Calculated properties

We ran ωB97M-V/SMD//B3LYP-D4 with no outer waters on the aqueous equilibrium [Mg(H2O)6]²⁺ + C2H4O7P2⁴⁻ ⇌ [Mg(C2H4O7P2)(H2O)4]²⁻ + 2 H2O (ligand, in any protonation state: 1-hydroxyethane-1,1-diphosphonate) (remark: this method missed its lab check; the method's mean absolute error on like measurements is 8.1 log units) and found that its common logarithm of the equilibrium binding constant at 25 °C is 25.3 and its ΔG°_rxn(25 °C) is -144.4 kJ/mol.
When the complexation reaction [Cu(H2O)4]⁺ + C5H7NO4²⁻ → [Cu(C5H7NO4)(H2O)]⁻ + 3 H2O in water (ligand, in any protonation state: L-glutamate) is calculated with ωB97M-V/SMD//B3LYP-D4 with 12 explicit outer waters (remark: this method missed its lab check; the method's mean absolute error on like measurements is 1.8 log units), the common logarithm of the equilibrium binding constant at 25 °C is 7.4 and the ΔG°_rxn(25 °C) is -42.0 kJ/mol.
We ran r2SCAN-D4/SMD//B3LYP-D4 with 12 explicit outer waters on the aqueous equilibrium [Ga(H2O)6]³⁺ + C3H4N2 ⇌ [Ga(C3H4N2)(H2O)5]³⁺ + H2O (ligand, in any protonation state: pyrazole) (remark: the same calculation in ωB97M-V/SMD missed its lab check; the method's mean absolute error on like measurements is 1.9 log units) and found that its common logarithm of the equilibrium binding constant at 25 °C is 1.8.
We ran PBE0-D3(BJ)/SMD//B3LYP-D4 with no outer waters on the aqueous equilibrium [CeCl(H2O)7]²⁺ + Cl⁻ ⇌ [CeCl2(H2O)7]⁺ (remark: the same calculation in ωB97M-V/SMD missed its lab check; the method's mean absolute error on like measurements is 8.8 log units) and found that its common logarithm of the equilibrium binding constant at 25 °C is 4.0.
We ran PBE0-D3(BJ)/SMD//B3LYP-D4 with no outer waters on the reaction [Cr(H2O)6]³⁺ + C3H3N2⁻ ⇌ [Cr(C3H4N2)(OH)(H2O)4]²⁺ + H2O in aqueous solution (ligand, in any protonation state: pyrazole) (remark: the same calculation in ωB97M-V/SMD missed its lab check; the method's mean absolute error on like measurements is 8.8 log units) and found that its common logarithm of the equilibrium binding constant at 25 °C is 29.3.
When [ZrCl(H2O)7]3+ + Cl- = [ZrCl2(H2O)6]2+ + H2O (aqueous) is calculated with ωB97M-V/SMD//B3LYP-D4 with 12 explicit outer waters (remark: this method missed its lab check; the method's mean absolute error on like measurements is 1.8 log units), the common logarithm of the equilibrium binding constant at 25 °C is -5.6 and the ΔG°_rxn(25 °C) is 32.2 kJ/mol.
When the aqueous equilibrium [AuI2]⁻ + I⁻ ⇌ [AuI3]²⁻ is calculated with r2SCAN-D4/SMD//B3LYP-D4 with no outer waters (remark: the same calculation in ωB97M-V/SMD missed its lab check; the method's mean absolute error on like measurements is 8.8 log units), the common logarithm of the equilibrium binding constant at 25 °C is -5.7.
When H2O/Cl⁻ ligand exchange in water ([FeCl5(H2O)]²⁻ → [FeCl6]³⁻) is calculated with ωB97M-V/SMD//B3LYP-D4 with 12 explicit outer waters (remark: this method missed its lab check; the method's mean absolute error on like measurements is 1.8 log units), the common logarithm of the equilibrium binding constant at 25 °C is -6.0 and the ΔG°_rxn(25 °C) is 34.4 kJ/mol.
When the formation of [SnF3]⁻ from [SnF2(H2O)] and F⁻ in water with release of H2O is calculated with ωB97M-V/SMD//B3LYP-D4 with no outer waters (remark: this method missed its lab check; the method's mean absolute error on like measurements is 8.1 log units), the common logarithm of the equilibrium binding constant at 25 °C is 16.7 and the ΔG°_rxn(25 °C) is -95.2 kJ/mol.
We ran PBE0-D3(BJ)/SMD//B3LYP-D4 with 12 explicit outer waters on the aqueous equilibrium [Ni(H2O)6]²⁺ + CHN4⁻ ⇌ [Ni(CHN4)(H2O)5]⁺ + H2O (ligand, in any protonation state: tetrazolate) (remark: the same calculation in ωB97M-V/SMD missed its lab check; the method's mean absolute error on like measurements is 2.2 log units) and found that its common logarithm of the equilibrium binding constant at 25 °C is 3.5.
When the aqueous equilibrium [Ga(H2O)6]³⁺ + C4H4NO2⁻ ⇌ [Ga(C4H5NO2)(OH)(H2O)4]²⁺ + H2O (ligand, in any protonation state: succinimidate) is calculated with ωB97M-V/C-PCM//B3LYP-D4 with no outer waters (remark: the same calculation in ωB97M-V/SMD missed its lab check), the common logarithm of the equilibrium binding constant at 25 °C is 25.7.
We ran ωB97M-V/SMD//B3LYP-D4 with 12 explicit outer waters on the reaction [Fe(NH2OH)(H2O)5]²⁺ + NH2OH ⇌ [Fe(NH2OH)2(H2O)4]²⁺ + H2O in aqueous solution (ligand, in any protonation state: hydroxylamine) (remark: this method missed its lab check; the method's mean absolute error on like measurements is 1.8 log units) and found that its common logarithm of the equilibrium binding constant at 25 °C is -0.9 and its ΔG°_rxn(25 °C) is 5.2 kJ/mol.